Computed values

## WMoSe3Te (P3m1), -1.5% uniaxial strain along [1-100]
PBE+D3(BJ) results
energy relative to the unstrained cell: 2.651 meV/atom
uniaxial stress, positive in tension: -2.683 GPa

## zinc-blende SiGe, (001)-plane biaxial strain: +1%
GFN1-xTB (tight binding) results
energy relative to the unstrained cell: 1.646 meV/atom
mean in-plane stress, positive in tension: 1.113 GPa

## Ag5CuSn2 (Pm), (001)-plane biaxial strain: +1%
PBE results
energy relative to the unstrained cell: 0.353 meV/atom

## ceria (CeO2) (Fm-3m), +1.5% biaxial strain in the (111) plane, other dimensions held
CHGNet 0.3.0+D3(BJ) (machine-learned potential) results
energy relative to the unstrained cell: 7.329 meV/atom
mean in-plane stress, positive in tension: 5.480 GPa

## In3GaSe3S, sheet, -1.5% biaxial strain in its plane
PET-MAD-S 1.6 (machine-learned potential) results
energy relative to the unstrained cell: 3.819 meV/atom
mean in-plane stress, positive in tension: -1.272 N/m

## Se (Pmma), -1.5% biaxial strain in the (001) plane
PBE+D3(BJ) results
remark: doubtful
energy relative to the unstrained cell: 3.362 meV/atom

## WMoSe4 (P-6m2), biaxially strained by +1.5% in the (0001) plane, cell otherwise fixed
PET-OMat-S+D3(BJ) (machine-learned potential) results
energy relative to the unstrained cell: 6.090 meV/atom
mean in-plane stress, positive in tension: 3.191 GPa

## LaYSc2O6 (Cm), -1% biaxial strain in the (001) plane
LDA results
energy relative to the unstrained cell: 1.078 meV/atom
mean in-plane stress, positive in tension: -1.275 GPa

## PdPtCo2O4 (C2/m), (010)-plane biaxial strain: -2%
LDA results
remark: doubtful
energy relative to the unstrained cell: 15.29 meV/atom

## Y3Sc4N7 (Cm), (001)-plane biaxial strain: -1%
r2SCAN results
energy relative to the unstrained cell: 3.776 meV/atom
mean in-plane stress, positive in tension: -4.466 GPa

## Hf2ZrTiN4 (Cm), biaxially strained by +3% in the (001) plane, cell otherwise fixed
PET-MAD-S 1.6 (machine-learned potential) results
energy relative to the unstrained cell: 31.99 meV/atom
mean in-plane stress, positive in tension: 13.98 GPa

## TiNbO4 (I-4m2), (001)-plane biaxial strain: -0.8%
CHGNet 0.3.0 (machine-learned potential) results
energy relative to the unstrained cell: 0.980 meV/atom
mean in-plane stress, positive in tension: -1.706 GPa

## h-TiAl2, (001)-plane biaxial strain: -0.75%
PET-OMat-S (machine-learned potential) results
energy relative to the unstrained cell: 1.158 meV/atom
mean in-plane stress, positive in tension: -1.534 GPa

## lithium disilicate (Ccc2), (001)-plane biaxial strain: +3%
PBEsol results
energy relative to the unstrained cell: 10.45 meV/atom
mean in-plane stress, positive in tension: 4.979 GPa

## CuMnO2 (P-1), under uniaxial strain of +1.5% in the [001] direction
SevenNet-0 (machine-learned potential) results
energy relative to the unstrained cell: 0.950 meV/atom
uniaxial stress, positive in tension: 1.809 GPa

## Ta2PbSiGe4 (P-42m), (001)-plane biaxial strain: -2%
PET-MAD-S 1.6 (machine-learned potential) results
energy relative to the unstrained cell: 3.278 meV/atom
mean in-plane stress, positive in tension: -0.933 GPa